Computed values

compound, case, theory, remark, result
a 2-atom Sn cluster on monolayer h-BN, lowest flat-lying form, r²SCAN+rVV10, -, "minimum Sn-Sn interatomic distance in the cluster 2.76 Å; d_min(N_surf) 3.42 Å; total Bader charge of the cluster 0.05 e; total Hirshfeld spin moment of the cluster 1.8 μB; E_adh (vs. isolated cluster at its as-adsorbed geometry, positive if bound) 0.39 eV"
Sn_4 cluster adsorbed on Pt(111), "lowest-energy 2D structure, lying flat", r²SCAN+rVV10, the program warned about an electronic state, "minimum Sn-Sn interatomic distance in the cluster 3.37 Å; d_min(Pt_surf) 2.58 Å; total Bader charge of the cluster 2.87 e; total Hirshfeld spin moment of the cluster 0.0 μB; E_adh (vs. isolated cluster at its as-adsorbed geometry, positive if bound) 16.49 eV"